Simulation summary

[r²SCAN+rVV10] a-Al2O3 with OH coverage of 7.2 nm⁻², F atom (bonded to 2 Al of the surface) of reacted XeF2 (split into Xe (with no bond to the surface) and 2 × F (on Al)), coverage 0.90 per nm² (remark: one small patch, and a learned potential made the glass; the surface is metastable, as it has a lower form; other products may be lower): shortest F–Al bond length to the surface = 1.78 Å, distance from F to the farthest surface Al atom bonded to it = 2.12 Å, height along the surface normal, measured from the adsorbate-free slab's topmost heavy atom = -1.5 Å
[r²SCAN+rVV10] bare Al(111), F atom (bonded to 2 Al of the surface) of the adsorbed product of the step MoF6 → MoF5* + F*, coverage 0.91 per nm² (remark: the product may have lower forms): shortest F–Al bond length to the surface = 1.82 Å, distance from F to the farthest surface Al atom bonded to it = 1.90 Å, height along the surface normal, measured from the adsorbate-free slab's topmost heavy atom = 1.4 Å
[r²SCAN+rVV10] bare NiAl(110), F atom (bonded to 2 Al of the surface) of reacted SF6 (split into F3S (on Ni) and 3 × F (on Al)), coverage 1.08 per nm² (remark: other products may be lower): shortest F–Al bond length to the surface = 1.87 Å, distance from F to the farthest surface Al atom bonded to it = 1.93 Å, height along the surface normal, measured from the adsorbate-free slab's topmost heavy atom = 1.4 Å
[r²SCAN+rVV10] bare (110) face of RuAl, F atom (bonded to 2 Al and Ru of the surface) of reacted WF6 (split into F4W (on Al and Ru) and 2 × F (on Al and Ru)), coverage 1.00 per nm² (remark: other products may be lower): shortest F–Al bond length to the surface = 1.87 Å, distance from F to the farthest surface Al atom bonded to it = 2.00 Å, F(adsorbate)-Ru(surface) bond distance = 2.41 Å, height along the surface normal, measured from the adsorbate-free slab's topmost heavy atom = 1.4 Å